crystal	space group	system	expt.	functional	result
RbAgH2I4	I222	-	-	GGA-PBEsol	Debye temperature from elastic constants 111.5 K
Zn2SiO4-III	Pnma	+0.5% biaxial strain in the (010) plane	unstrained Zn2SiO4 (willemite, R-3): band gap = 5.4 eV	LDA	theoretical lowest direct band-gap energy E_dir 2.714 eV
TiNi4Al5	P4/mmm	on the lattice of CoNi4Al5	-	r²SCAN	room-temperature resistivity 10.7 μΩ-cm
MoPt2-type VPt2	-	-	-	r²SCAN	longest V–X distance (X = first-shell neighbor) 2.842 Å
orthorhombic perovskite MgTiO3	-	-	MgTiO3 (R-3): band gap = 3.7 eV (298 K)	DD-r2SCANH	theoretical band gap 4.41 eV
Ga4NP2As	Cm	-	-	TPSSh	theoretical band gap 0.26 eV
WV3S8	P-6m2	-	-	HSE06+D3(BJ)	cell volume per atom 16.4 A^3/atom
BeZnCdTe3	Cc	-	-	DD-RSH-CAM+SOC	theoretical lowest direct band-gap energy E_dir 2.509 eV